Calculated properties

MoSi₂ [No. 139], cleavage along a (001) plane doped with Pd at Mo sites, C11b structure, 2.44 Pd per nm² or 1 per 4 primitive cells of the plane, charge-neutral cell, cleaved between atomic planes 1.33 Å apart, Si-terminated on both sides / RPBE on rescaled r2SCAN geometries (remark: not checked against measurements; may depend on the slab's thickness) / change in relaxed work of separation per Pd atom (bulk-to-surface segregation energy, negative if embrittling): -1.80 eV / relative change in relaxed cleavage energy compared with the pristine crystal: -15.9 % / ideal work of separation to form two relaxed surfaces: 3.65 J m-2